Calculated properties

| compound | case | method | remark | shortest Ge–S interatomic distance for Ge with 5 neighbours [Å] | maximum Ge-S distance for Ge with 5 neighbors [Å] |
|---|---|---|---|---|---|
| an SnS-type monolayer of GeS | at -4% biaxial strain, uniform polarization reversal at fixed lattice, at the transition state | r2SCAN+rVV10 | not checked against measurements | 2.34 | 3.18 |